Calculated properties

With DD-PBE0 on HSE06 geometries, we obtain for substitutional osmium on the hafnium site (Os$_{Hf}$) in baddeleyite-type HfO$_{2}$ (charge -3, spin 1/2, about C1 symmetry, nucleus: Hf with 7 O at 2.05 to 2.21 Å, 3.52 Å from the atom with the most spin, mean of 2 alike) (remark: this charge is never the stable one) an integrated spin magnetization in the atom's Voronoi volume of 0.003 electrons.